First-principles data

## Si: silicon with 1 C and 4 O added, structure c5a92f
PBEsol results
energy from the start: -0.56 eV

## HfO2: the (−111) surface of monoclinic HfO2 with 4 H added and 1 O removed, structure 71fbc5
PBEsol results
energy from the start: -0.71 eV